With hybrid DFT (HSE06), we obtain for wurtzite-type Ga₀.₇₅Sc₀.₂₅N with boron substituted on 4.17% of the cation sites (stress-free, one quasi-random Ga34Sc12B2N48 cell) (remark: not checked against measurements) a static dielectric constant perpendicular to c at fixed strain of 10.25 and a low-frequency dielectric constant for E ∥ c, clamped cell of 12.63.
With r2SCAN+rVV10, we obtain for wurtzite-type Al₀.₇₅Sc₀.₂₅N with lanthanum substituted on 16.7% of the cation sites (stress-free, one quasi-random Al28Sc12La8N48 cell) a static dielectric constant perpendicular to c at fixed strain of 12.76 and a low-frequency dielectric constant for E ∥ c, clamped cell of 16.04.
Calculations on wurtzite GaN with Y on 16.7% of the cation sites ((0001) film at +1% biaxial strain, one quasi-random Ga40Y8N48 cell) with r2SCAN+rVV10 (remark: not checked against measurements) yield a static dielectric constant perpendicular to c at fixed strain of 10.90 and a low-frequency dielectric constant for E ∥ c, clamped cell of 12.94.
With hybrid DFT (HSE06), we obtain for wurtzite GaN with Ca on 4.17% of the cation sites and Zr on 4.17% of the cation sites (stress-free, one quasi-random Ga44Ca2Zr2N48 cell) (remark: not checked against measurements) a static dielectric constant perpendicular to c at fixed strain of 9.69 and a low-frequency dielectric constant for E ∥ c, clamped cell of 11.16.
Calculations on wurtzite-type GaN with zinc substituted on 25% and silicon on 25% of the cation sites (stress-free, one quasi-random Ga24Zn12Si12N48 cell) with hybrid DFT (HSE06) (remark: not checked against measurements) yield a static dielectric constant perpendicular to c at fixed strain of 9.82 and a low-frequency dielectric constant for E ∥ c, clamped cell of 10.52.
With DFT-LDA, we obtain for wurtzite-type AlN with magnesium substituted on 25% and tantalum on 12.5% of the cation sites ((0001) film at -2% biaxial strain, one quasi-random Al30Mg12Ta6N48 cell) (remark: not checked against measurements) a static dielectric constant perpendicular to c at fixed strain of 9.12 and a low-frequency dielectric constant for E ∥ c, clamped cell of 11.19.
Calculations on wurtzite AlN:Zr with 6.25% cation-site substitution and 2.08% of cation sites vacant for charge compensation ((0001) film at +1% biaxial strain, one quasi-random Al44Zr3N48 cell) with DFT-LDA (remark: not checked against measurements) yield a static dielectric constant perpendicular to c at fixed strain of 8.84 and a low-frequency dielectric constant for E ∥ c, clamped cell of 12.48.
With DFT (r2SCAN), we obtain for wurtzite Al0.67Sc0.33N with La on 16.7% of the cation sites ((0001) film at +1% biaxial strain, one quasi-random Al24Sc16La8N48 cell) (remark: not checked against measurements) a static dielectric constant perpendicular to c at fixed strain of 13.48 and a low-frequency dielectric constant for E ∥ c, clamped cell of 17.33.
With DFT-LDA, we obtain for wurtzite-type GaN with lithium substituted on 12.5% and zirconium on 25% of the cation sites (stress-free, one quasi-random Ga30Zr12Li6N48 cell) (remark: not checked against measurements) a static dielectric constant perpendicular to c at fixed strain of 11.83 and a low-frequency dielectric constant for E ∥ c, clamped cell of 20.42.
With DFT (r2SCAN), we obtain for wurtzite-type AlN with zinc substituted on 8.33% and hafnium on 8.33% of the cation sites ((0001) film at +2% biaxial strain, one quasi-random Al40Zn4Hf4N48 cell) (remark: not checked against measurements) a static dielectric constant perpendicular to c at fixed strain of 8.96 and a low-frequency dielectric constant for E ∥ c, clamped cell of 12.00.
Calculations on wurtzite-type GaN with magnesium substituted on 25% and germanium on 25% of the cation sites (stress-free, one quasi-random Ga24Mg12Ge12N48 cell) with DFT-LDA (remark: not checked against measurements) yield a static dielectric constant perpendicular to c at fixed strain of 9.89 and a low-frequency dielectric constant for E ∥ c, clamped cell of 10.83.
With DFT (PBEsol), we obtain for wurtzite-type AlN with calcium substituted on 16.7% and tin on 16.7% of the cation sites (stress-free, one quasi-random Al32Ca8Sn8N48 cell) a static dielectric constant perpendicular to c at fixed strain of 10.17 and a low-frequency dielectric constant for E ∥ c, clamped cell of 11.97.
With DFT (r2SCAN), we obtain for wurtzite-type ZnO with lithium substituted on 8.33% and scandium on 8.33% of the cation sites (stress-free, one quasi-random Zn40Li4Sc4O48 cell) (remark: not checked against measurements) a static dielectric constant perpendicular to c at fixed strain of 8.75 and a low-frequency dielectric constant for E ∥ c, clamped cell of 11.13.
Calculations on wurtzite-type Al₀.₆₇Sc₀.₃₃N with boron substituted on 16.7% of the cation sites ((0001) film at 0% biaxial strain, one quasi-random Al24Sc16B8N48 cell) with DFT-LDA (remark: not checked against measurements) yield a static dielectric constant perpendicular to c at fixed strain of 11.52 and a low-frequency dielectric constant for E ∥ c, clamped cell of 17.74.
Calculations on wurtzite-type AlN with indium substituted on 12.5% and lanthanum on 12.5% of the cation sites (stress-free, one quasi-random Al36In6La6N48 cell) with r2SCAN+rVV10 yield a static dielectric constant perpendicular to c at fixed strain of 10.94 and a low-frequency dielectric constant for E ∥ c, clamped cell of 13.16.
Calculations on wurtzite-type GaN with gadolinium substituted on 50% of the cation sites (stress-free, one quasi-random Ga24Gd24N48 cell) with hybrid DFT (HSE06) (remark: not checked against measurements) yield a static dielectric constant perpendicular to c at fixed strain of 12.46 and a low-frequency dielectric constant for E ∥ c, clamped cell of 17.29.
With DFT (PBEsol), we obtain for wurtzite Zn₀.₆₇Mg₀.₃₃O:Al with 12.5% cation-site substitution and 6.25% of cation sites vacant for charge compensation (stress-free, one quasi-random Zn23Mg16Al6O48 cell) (remark: not checked against measurements) a static dielectric constant perpendicular to c at fixed strain of 7.64 and a low-frequency dielectric constant for E ∥ c, clamped cell of 9.30.
Calculations on wurtzite-type ZnO with beryllium substituted on 41.7% of the cation sites (stress-free, one quasi-random Zn28Be20O48 cell) with DFT (PBEsol) (remark: not checked against measurements) yield a static dielectric constant perpendicular to c at fixed strain of 9.31 and a low-frequency dielectric constant for E ∥ c, clamped cell of 9.85.
With DFT-LDA, we obtain for wurtzite GaN with Er on 33.3% of the cation sites (stress-free, one quasi-random Ga32Er16N48 cell) (remark: not checked against measurements) a static dielectric constant perpendicular to c at fixed strain of 11.24 and a low-frequency dielectric constant for E ∥ c, clamped cell of 14.19.
With DFT (r2SCAN), we obtain for wurtzite AlN with Zn on 8.33% of the cation sites and Ti on 8.33% of the cation sites ((0001) film at -1% biaxial strain, one quasi-random Al40Zn4Ti4N48 cell) (remark: not checked against measurements) a static dielectric constant perpendicular to c at fixed strain of 8.62 and a low-frequency dielectric constant for E ∥ c, clamped cell of 11.10.
With DFT-LDA, we obtain for wurtzite ZnO with Se on 8.33% of the anion sites (stress-free, Zn48O44Se4 cell) (remark: not checked against measurements) a static dielectric constant perpendicular to c at fixed strain of 10.03 and a low-frequency dielectric constant for E ∥ c, clamped cell of 11.28.
With DFT (r2SCAN), we obtain for scandium-doped wurtzite GaN (50% of cation sites) with dopants filling consecutive basal planes in turn (stress-free, Ga24Sc24N48 cell) (remark: not checked against measurements) a static dielectric constant perpendicular to c at fixed strain of 11.50 and a low-frequency dielectric constant for E ∥ c, clamped cell of 12.47.
With hybrid DFT (HSE06), we obtain for wurtzite-type Al₀.₆₇Sc₀.₃₃N with boron substituted on 8.33% of the cation sites (stress-free, one quasi-random Al28Sc16B4N48 cell) a static dielectric constant perpendicular to c at fixed strain of 9.82 and a low-frequency dielectric constant for E ∥ c, clamped cell of 16.04.
Calculations on scandium-doped wurtzite AlN (50% of cation sites) with dopants filling consecutive basal planes in turn (stress-free, Al24Sc24N48 cell) with r2SCAN+rVV10 yield a static dielectric constant perpendicular to c at fixed strain of 10.45 and a low-frequency dielectric constant for E ∥ c, clamped cell of 11.73.
With DFT (PBEsol), we obtain for B4 Zn₀.₆₇Mg₀.₃₃O with 4.17% S occupancy of the anion site (stress-free, one quasi-random Zn32Mg16O46S2 cell) (remark: not checked against measurements) a static dielectric constant perpendicular to c at fixed strain of 8.14 and a low-frequency dielectric constant for E ∥ c, clamped cell of 9.26.
Calculations on wurtzite-type AlN with lutetium substituted on 33.3% of the cation sites ((0001) film at -2% biaxial strain, one quasi-random Al32Lu16N48 cell) with DFT (r2SCAN) (remark: not checked against measurements) yield a static dielectric constant perpendicular to c at fixed strain of 9.14 and a low-frequency dielectric constant for E ∥ c, clamped cell of 11.16.
With hybrid DFT (HSE06), we obtain for wurtzite-type GaN with lithium substituted on 12.5% and hafnium on 25% of the cation sites (stress-free, one quasi-random Ga30Hf12Li6N48 cell) (remark: not checked against measurements) a static dielectric constant perpendicular to c at fixed strain of 10.35 and a low-frequency dielectric constant for E ∥ c, clamped cell of 16.82.
Calculations on wurtzite ZnO with Mg on 16.7% of the cation sites ((0001) film at -1% biaxial strain, one quasi-random Zn40Mg8O48 cell) with r2SCAN+rVV10 (remark: not checked against measurements) yield a static dielectric constant perpendicular to c at fixed strain of 7.79 and a low-frequency dielectric constant for E ∥ c, clamped cell of 8.56.
With hybrid DFT (HSE06), we obtain for wurtzite-type GaN with magnesium substituted on 4.17% and tin on 4.17% of the cation sites (stress-free, one quasi-random Ga44Mg2Sn2N48 cell) (remark: not checked against measurements) a static dielectric constant perpendicular to c at fixed strain of 9.36 and a low-frequency dielectric constant for E ∥ c, clamped cell of 10.45.
Calculations on wurtzite AlN with Ca on 2.08% of the cation sites and O on 2.08% of the anion sites (stress-free, one quasi-random Al47CaN47O cell) with hybrid DFT (HSE06) yield a static dielectric constant perpendicular to c at fixed strain of 7.78 and a low-frequency dielectric constant for E ∥ c, clamped cell of 9.32.
With DFT-LDA, we obtain for wurtzite AlN:Ge with 12.5% cation-site substitution and 4.17% of cation sites vacant for charge compensation (stress-free, one quasi-random Al40Ge6N48 cell) a static dielectric constant perpendicular to c at fixed strain of 8.47 and a low-frequency dielectric constant for E ∥ c, clamped cell of 10.16.
With r2SCAN+rVV10, we obtain for wurtzite ZnO with Ca on 8.33% of the cation sites ((0001) film at -2% biaxial strain, one quasi-random Zn44Ca4O48 cell) (remark: not checked against measurements) a static dielectric constant perpendicular to c at fixed strain of 8.32 and a low-frequency dielectric constant for E ∥ c, clamped cell of 9.08.